Simulation summary

Q: What does r2SCAN meta-GGA give for Si (Fd-3m) substitutionally doped with 1.5×10²¹ cm⁻³ B (3.12 at.%) (periodic array of neutral dopants, at the undoped r2SCAN lattice, no spin-orbit coupling) (remark: not checked against measurements)?
A: The depth of the Fermi level below the VBM is 0.396 eV and the Fermi level position below the conduction band minimum is 1.158 eV.

Q: What does ωB97M-V/SMD//B3LYP-D4 with 12 explicit outer waters give for the aqueous equilibrium [MoO3(H2SiO4)]²⁻ + H4SiO4 + H2O ⇌ [MoO3(H3SiO4)2(H2O)]²⁻ (ligand, in any protonation state: silicate) (remark: not checked against measurements, and ωB97M-V/SMD's mean absolute error on binding constants is 1.8 log units)?
A: The log10(K_eq) at T = 25 °C is -1.2 and the ΔG° of reaction at 25 °C is 6.8 kJ mol⁻¹.

Task: estimate the HISS result for near-interfacial V_O defect containing 2 added H atoms, a-HfO2 on a-InGaZn4O7 (1.8 Å into the amorphous InGaZn4O7 from interface 1) (remark: one site in one model; not checked against measurements).
Answer: energy required to remove 2 H as free atoms, with the charge staying at 0 4.76 eV

Q: What does r2SCAN+rVV10 give for tetrakis(dimethylamido)hafnium adsorbed on a full inhibitor layer of bis(dimethylamino)dimethylsilane (bound by SiMe2(NMe2)2 → SiC6H17N2* + ½ H2; 0.7 per nm²) on Co (0001), bare (1.47 nm² cell) (remark: not checked against measurements; the inhibitors move aside, over an unknown barrier)?
A: The non-dissociative adsorption energy (negative if bound) is -1.89 eV.

Task: estimate the PBEsol + defect scattering theory result for interstitial O in Pd2Al3 [No. 164] (remark: not checked against measurements).
Answer: Tr(Δρ_0)/(3c) (c → 0) 20.3 μΩ cm per at.%

Task: estimate the ωB97M-V//ωB97X-D3(BJ) result for the gas-phase dissociative electron attachment e⁻ + YCl3 → YCl2⁻ + Cl (remark: not checked against measurements).
Answer: thermochemical threshold at 0 K 3.76 eV

Task: estimate the rev-vdW-DF2 result for a subsurface C interstitial in CoSi(100) (Co/Si termination) (1.3 C atoms/nm², most stable site 2.15 to 4.3 Å deep).
Answer: z(C) − z(top atoms of clean surface) -3.53 Å, closest carbon–silicon contact distance 1.78 Å, closest carbon–cobalt contact distance 1.83 Å and AIM atomic charge q_C -1.71 e

Task: estimate the RPBE ΔSCF on r2SCAN+rVV10 geometries result for an N atom (in C6H18N3Sn; bonded to 2 C and Sn; one of 2 alike) of reacted Sn(NMe2)4 (split into C6H18N3Sn (on Ru) and C2H7N (with H from the slab, with no bond to the surface)) on Ru(0001)-(1×1)-H with H in all fcc hollows (coverage 0.99 per nm²) (remark: its lab check passed, but had no case like this; other products may be lower; a charge-transfer final state, so the main line may lie higher).
Answer: N 1s core-level binding energy relative to E_F (calibrated against one experimental peak) 397.40 eV

Q: What does TASK give for a near-interface Si vacancy in SiO2/Si(110) (6.7 Å into the Si from interface 1, at a site bonded to 4 Si) (remark: one site in one model; a nearby site is lower; a lower state of another sort isn't counted; the same calculation in HSE06 missed its lab check)?
A: The E_t − E_v (-1/-2), Si is 0.64 eV.

Task: estimate the B3LYP-D4/C-PCM with 12 explicit outer waters result for [SbOF2(OH)3]²⁻ dissolved in water (octahedral, singlet).
Answer: average Sb–F bond length 2.031 Å, mean Sb–O(oxido) bond length 1.922 Å, mean Sb–O(hydroxido) bond length 2.004 Å, hydrogen-bond number N_HB (donor: solute, acceptor: outer waters) 3 and number of H-bonds accepted from outer-shell waters 8

Task: estimate the PBEsol ΔSCF on r2SCAN+rVV10 geometries result for a surface S atom (bonded to H and Zn, and to Si of the adsorbate; 0.1 Å below the adsorbate-free surface's top heavy atom) beside the adsorbed product of the step S-H* + SiMe3(NMe2) → S-SiMe3* + HNMe2 on zinc-blende ZnS(110), with one H2S for each top Zn, a third of them split into SH and H (coverage 0.82 per nm²) (remark: its lab check passed, but had no case like this; the surface is metastable, as it has a lower form; the product may have lower forms).
Answer: BE(S 2p3/2) relative to E_vac of the surface prior to adsorption (single-line experimental calibration) 167.96 eV and sulfur 2p3/2 core-electron binding energy shift (ΔCEBE) from the same level in the substrate 1.48 eV

Task: estimate the r2SCAN meta-GGA result for Sn at a substitutional site next to interstitial H in diamond cubic Si (charge -1, C3v symmetry, local vibrational mode: the 2nd highest of 2, a bend or wag of H across its bond to Si, 2-fold degenerate).
Answer: ν_harm 775 cm⁻¹, ω_harm (64-site cell, 1 k-point) 806 cm⁻¹ and harmonic LVM frequency ω after D-for-H substitution at the defect 559 cm⁻¹